With r2SCAN on r2SCAN+rVV10 geometries, we obtain for the adsorbed product of the step Hf-O-H* + SiMe3(NMe2) → Hf-O-SiMe3* + HNMe2 (earlier: HfCl4 binds at O-H and loses Cl as HCl, then H2O replaces the grafted group's Cl with OH, releasing HCl (three times)) on OH-terminated α-cristobalite SiO2(101) bearing 4.9 single Si–OH groups per square nanometer (adsorbate coverage of 0.61 per nm²) (remark: the product may have lower forms) an adsorbate-induced VL shift vs. the surface before adsorption of -0.42 eV.